1. C6H3Br3N2 in Pca21: r²SCAN with spin–orbit coupling valence spin splitting 3 meV, conduction spin splitting 0.00 meV